crystal & symmetry & system & theory & remark & result \\
\hline
B4 ZnO & - & Mg-Si pair (Mg(Zn)–Si(Zn)), charge +2, Cs symmetry, local vibrational mode: the highest of 9 found about its light atoms & PBEsol at r²SCAN's lattice & its lab check passed, but had no case like this; further local modes may be missing & ω_harm 809 1/cm \\
splitting of Co(CO)2(NO)* into co-products Co(CO)2* and NO* on the (0001) face of cobalt & - & - & RPBE//rev-vdW-DF2 & this method puts whole depositions too far uphill; a ligand is bound by another atom than usual & reaction energy relative to isolated adsorbed species, without coadsorbate interactions -0.38 eV \\
amorphous In-Zn oxide (In:Zn = 1:3) & - & O atom (bonded to 2 In and 2 Zn at 1.96 to 2.30 Å), defect-free, quenched sample 5 & r²SCAN with semicore states & such values missed their lab check; a learned potential made the glass & C_Q(¹⁷O) -1.92 MHz \\
wurtzite AlN & P63mc & Ga-Y pair (Ga(Al)–Y(Al)), charge 0, atom: Ga with 4 N at 1.93 to 1.95 Å, part of the defect & r²SCAN ΔSCF & such values missed their lab check, which had only other elements & Ga 2p binding energy minus that of gallium substituting for aluminum in charge state 0 -0.01 eV; Ga 2p BE shift due to initial-state effects, relative to the Ga-on-Al defect at q = 0 0.03 eV; final-state screening term in ΔE_B(Ga 2p) relative to Ga_Al(q = 0) -0.04 eV \\
MgF2 & P42/mnm & rutile-type structure, in shear on (110) along [001], other stresses relaxed & RPBE & - & true (Cauchy) shear stress when sheared by 1.4% 0.68 GPa; true (Cauchy) shear stress when sheared by 3.5% 1.68 GPa; true (Cauchy) shear stress when sheared by 7% 3.33 GPa; true (Cauchy) shear stress when sheared by 10.5% 4.90 GPa; true (Cauchy) shear stress when sheared by 14% 6.35 GPa; true (Cauchy) shear stress when sheared by 17.5% 7.56 GPa \\
(2×2)-O_fcc/Ir(111) at θ_O = 0.25 & - & Cl atom (bonded to Mo, and to Ir of the surface; one of 2 alike) of intact adsorbed MoCl5, coverage 0.98 per nm² & r²SCAN on r²SCAN+rVV10 geometries & may be in another magnetic state; at best metastable, as a reacted form is lower; a bond of the surface opens & Bader atomic charge q(Cl) in the electronic ground state -0.42 e; Bader atomic charge q(Cl) in the core-hole final state, hole charge counted 0.04 e; number of electrons gained by the adsorbate on core-hole formation from Bader analysis, which overestimates the charge transfer 0.75; spread of the Cl 2p3/2 initial-state shifts across like atoms (highest minus lowest) 0.10 eV \\
perovskite SrTiO3 with 2 Ca for Sr and 2 Zr for Ti in 8 formula units & - & one quasi-random cell, stress-free, space group P1 & DD-PBE0 on r²SCAN+rVV10 geometries & not checked against measurements & calculated VBM–CBM gap 4.10 eV \\
interstitial Cl in amorphous In2O3 & - & - & r²SCAN & a learned potential made the glass; not checked against measurements; a lower hop is often missed; one hop doesn't show how mobile it is & σ_site of the lowest single-jump barrier for Cl migration, charge -1 0.63 eV \\
Ru & P63/mmc & random distribution of Pt on the Ru sublattice, 3.1 per 100 lattice sites & r²SCAN on PBEsol geometries & - & estimated relative weight of Ru states in the Fermi-level PDOS 98 %; estimated relative weight of Pt states in the Fermi-level PDOS 2 % \\
NiSi2 & Fm-3m & F trapped at a vacancy of Si, F next to 1 Si and 1 Ni & r²SCAN & not checked against measurements & binding energy of interstitial fluorine to the vacancy excluding ZPE (positive for attraction) 1.20 eV; interstitial F–vacancy binding energy including zero-point energy (positive = attractive) 1.18 eV \\
unfunctionalized ZrN(100) & - & ordered monolayer of the amine C18H39N (R-NH2 → RNH2*, R = octadecyl), 3.82 molecules per nm², 2 per cell & optB88-vdW on rev-vdW-DF2 geometries & not checked against measurements; noisy by about 0.05 eV & work function of the unfunctionalized surface 2.70 eV \\
Si32C16O48H32 supercell representing OSG (SiCOH) with one CH2 bridge per three oxygen bridges & - & reaction Si-C + HBr → Si-Br + H-C of one molecule with one Si-C bond, at one 1.87 Å bond picked for a low transition state, with the attacked Si bonded to 2 O and 2 C, and the leaving C to 2 H and 2 Si at angles of 108°, 108° and 120° to the bond & r²SCAN+rVV10 & this method missed its lab check on reaction energies; the glass is a bond-switching model & product-state energy with the free molecule plus empty glass as the zero of energy (negative = more stable) 0.11 eV \\
NbB2 & P6/mmm & Nb-site Sc & RPBE on r²SCAN geometries & not checked against measurements & dissolution energy of Sc with elemental bulk Sc and Nb as reference states -1.24 eV \\
indium gallium oxide (amorphous, 2 In per 1 Ga) & - & O atom (neighbours Ga at 1.93 Å (which has 5 O), In at 2.13 Å (5 O), In at 2.14 Å (5 O); 2.8 Å from the defect) at an O vacancy (charge 0; the missing O was bonded to 2 In and 1 Ga; nearest metals Ga at 1.7 Å, In at 1.9 Å, In at 2.4 Å, In at 3.0 Å and Ga at 3.1 Å) & HSE06 on r²SCAN geometries & such values missed their lab check; a learned potential made the glass & C_Q(¹⁷O) 4.43 MHz; electric field gradient asymmetry parameter 0.26 \\
protonolysis reaction HfI4(g) + CH3SH(g) → Hf(CH3S)I3(g) + HI(g) & - & - & ωB97X-D3(BJ) & - & entropy of reaction at 298 K and 1 bar -0.8 J/(mol K); reaction zero-point energy change ΔE_ZPE -6.0 kJ/mol \\
interstitial H near the interface of HfO2 on Ga-terminated GaAs(001) & - & 2.5 Å into the GaAs from interface 2, the lower cation-terminated (001) face of GaAs against HfO2, bonded to 1 As at charge +1, bonded to 1 Ga at charge -1 & TASK & one site in one model; the same calculation in HSE06 missed its lab check & +1/-1 CTL relative to the GaAs VBM 0.64 eV \\
the product complex of the gas-phase ligand exchange PtF6 + TiCl4 → PtClF5 + TiCl3F & - & triplet & r²SCAN-D4//ωB97X-D3(BJ) & not checked against measurements; strong spin-orbit coupling is left out & H − H(separated reactants) at 298 K -187.6 kJ/mol \\
HfSi2 & Cmcm & N-vacancy pair (N(i)–V(Hf)) & RPBE & not checked against measurements & formation energy relative to the most stable N site in the extreme Hf-rich limit, where a native defect has zero formation energy 1.29 eV; formation energy relative to the most stable N site in the extreme Si-rich limit, where a native defect has zero formation energy 0.00 eV; E_f − E_f,min for N sites at mid-range chemical potentials 0.01 eV \\
H diffusion into the Rh(100) surface & - & the most weakly bound atom of an adsorbed layer of 10.4 H atoms/nm² (6 per cell), with the others left on the surface, from its most stable site up to 2.15 Å deep to that 2.15 to 4.3 Å deep, no tunneling & r²SCAN+rVV10 + harmonic transition-state theory on rescaled rev-vdW-DF2 geometries and vibrations & not checked against measurements; the saddle leads to a state with another adatom moved & rate constant at 200 °C expressed as log₁₀(k/s⁻¹) 8.3; rate constant at 300 °C expressed as log₁₀(k/s⁻¹) 9.1; rate constant at 400 °C expressed as log₁₀(k/s⁻¹) 9.6 \\
S-covered Mo(211) at a coverage of 6.2 S atoms/nm², starting from the clean surface & - & reaction 1/2 S2(g) → S(surface), 0.97 nm² cell & RPBE//r²SCAN+rVV10 & r2SCAN+rVV10 missed its lab check; r2SCAN+rVV10's magnetism here may be an artefact & integral reaction energy at this coverage, averaged from zero coverage -2.97 eV; average reaction energy from 4.1 per nm² to this coverage -2.71 eV \\
bare anatase TiO2(101) & - & surface Ti atom (bonded to 5 O, and to F of the adsorbate; 0.7 Å below the adsorbate-free surface's top heavy atom) beside intact adsorbed XeF2, coverage 0.86 per nm² & r²SCAN on r²SCAN+rVV10 geometries & at best metastable, as a reacted form is lower & Bader atomic charge q(Ti) in the electronic ground state 2.31 e; Bader atomic charge q(Ti) in the core-hole final state, hole charge counted 2.11 e \\
bilayer MoSSe with the Se–Se interface (S–Mo–Se/Se–Mo–S) and AbA BcB stacking & - & under a vertical pressure of 8 GPa, sites lettered from the bottom, anions in capitals & LDA & not checked against measurements & valence band edge referenced to the upper vacuum level -5.664 eV; CBM energy referenced to the top-surface vacuum level -4.840 eV \\
hydroxylated α-Al2O3(0001) with a bridging OH density of 15.3 nm⁻² & - & band of the Al-O stretch of OH bonded to two Al and Hf (mixed with the Hf-O stretch of OH bonded to Hf; one mode per cell) at the reacting site after the step O-HfCl3* + H2O → O-HfCl2(OH)* + HCl (earlier: HfCl4 binds at O-H and loses Cl as HCl), 1.4 nm² cell & rev-vdW-DF2 & the product may have lower forms & mean length of the bonds involved in the stretch 1.866 Å \\
GaAs & F-43m & Cr-on-Ga substitution at the As-core perfect 60° dislocation, Burgers vector 1/2⟨110⟩, line along ⟨110⟩, glide plane (111), core structure: glide set, with a 5/7 ring and a single period, one defect per 16.0 Å of line & r²SCAN & this method missed its lab check in Si & defect–dislocation interaction energy at E_F = E_g/2 above the VBM, attraction counted as positive, charge 0 at the core and -1 in bulk 1.08 eV; defect–dislocation binding energy for q = 0, positive for attraction 0.91 eV; defect–dislocation binding energy for q = -1, positive for attraction 0.80 eV \\
amorphous Si3N4 with 4.3 NH2/nm² and 4.3 NH/nm² & - & band of the symmetric C-H stretch of CH3 bonded to N (mixed with the C-H stretch of CH3 bonded to N; the lower in wavenumber of 2 such; 4 modes per cell) at the reacting site after the step N-H* + Hf(NMe2)4 → N-Hf(NMe2)3* + HNMe2, 1.2 nm² cell & rev-vdW-DF2 & one small patch, and a learned potential made the glass; the product may have lower forms & mean length of the bonds involved in the stretch 1.112 Å \\
amorphous SiO2 capped with amorphous ZrO2 & - & Zr atom (bonded to 7 O at 2.01 to 2.60 Å; 3.0 Å from the defect's centre; 0.8 Å into the amorphous ZrO2 from the interface) at an O vacancy (charge 0; 2.8 Å into the amorphous ZrO2 from the interface) in a stack & r²SCAN ΔSCF on HSE06 geometries & atoms' shifts narrowly missed their lab check; one small model of the interface; includes a wider rearrangement of the stack; atoms move off their sites & Zr 3d core-electron binding energy shift (ΔCEBE), zeroed at the interior average of the amorphous ZrO2 film without the defect -1.73 eV \\
CCCHCC* → CCHCC* + C* on Al/Ru-terminated RuAl(110) & - & - & r²SCAN+rVV10//rev-vdW-DF2 & not checked against measurements; the slab's lower magnetic state isn't used & reaction energy relative to isolated adsorbed species, without coadsorbate interactions -0.29 eV \\
phosphosilicate glass with one P to eight Si (modelled as Si32P4O74) & - & reaction P=O + HCl → P(Cl)-OH of one molecule with one P=O bond, at one 1.45 Å bond picked as typical, with the attacked P bonded to O at 1.45, O at 1.55, O at 1.55 and O at 1.59 Å, and the double bond's O to 1 P, at the transition state & r²SCAN+rVV10 & the glass is a bond-switching model & net charge on the attacked P by Bader partitioning 3.60 e; partial charge on the double bond's oxygen from Bader analysis -1.43 e; Bader charge on the Cl atom of the molecule -0.59 e; Bader charge of the transferred hydrogen 0.67 e \\
Cu(110) (clean surface) & - & surface Cu atom (bonded to 7 Cu, and to N of the adsorbate; 0.1 Å above the adsorbate-free surface's top heavy atom; one of 2 alike) beside the adsorbed product of the step SiMe3(NMe2) → SiMe3* + NMe2*, coverage 0.93 per nm² & r²SCAN ΔSCF on r²SCAN+rVV10 geometries & its lab check passed, but had no case like this; the product may have lower forms & Cu 2p3/2 core-level binding energy relative to E_F (calibrated against one experimental peak) 932.31 eV; XPS chemical shift of Cu 2p3/2 from the substrate component -0.49 eV; initial-state component of the Cu 2p3/2 binding energy shift with respect to the substrate line -0.48 eV; final-state term of ΔE_B(Cu 2p3/2) relative to the substrate peak -0.01 eV \\
gaseous BCl2(iPr-amd) & - & name: dichloro(N,N'-diisopropylacetamidinato)borane & G0W0@ωB97X-D3(BJ)//ωB97X-D3(BJ) & - & binding energy of the occupied level numbered 13 from the HOMO, degenerate sets counted once 14.8 eV; binding energy of the occupied level numbered 14 from the HOMO, degenerate sets counted once 15.4 eV; binding energy of the occupied level numbered 15 from the HOMO, degenerate sets counted once 15.7 eV; binding energy of the occupied level numbered 16 from the HOMO, degenerate sets counted once 16.2 eV; binding energy of the occupied level numbered 17 from the HOMO, degenerate sets counted once 17.3 eV; binding energy of the occupied level numbered 18 from the HOMO, degenerate sets counted once 18.8 eV \\
1,5-cyclooctadiene ligand loss from Pt(CH3)2(cod)* on Pt(111), leaving Pt(CH3)2* and cod* on the surface & - & cod: 1,5-cyclooctadiene & harmonic transition-state theory on RPBE//rev-vdW-DF2 & it probably has a faster way to split; no saddle, and the path may rise further; the reactant is unbound in this method, so this means little & log10 k_fwd (s⁻¹) at 200 °C 13.0; log10 k_fwd (s⁻¹) at 300 °C 13.1; log10 k_fwd (s⁻¹) at 400 °C 13.1 \\
α-quartz SiO2(0001) with 9.7 geminal silanols per nm² & - & one impact of a neutral 50 eV Ar atom, incident along the normal, aimed at a point 0.1 Å from the highest Si atom, on a line that passes 1.36 Å from O at the top and 1.42 Å from O 0.2 Å below the top, slab at 0 K, depths below the host's highest atom, negative above it & r²SCAN molecular dynamics & one trajectory, not a mean & projectile depth at 36 fs -0.11 Å; projectile depth at 59.4 fs -0.53 Å; projectile depth at 82 fs -1.03 Å; projectile depth at 104.8 fs -1.56 Å; projectile depth at 127.7 fs -2.10 Å; projectile depth at 149.6 fs -2.63 Å \\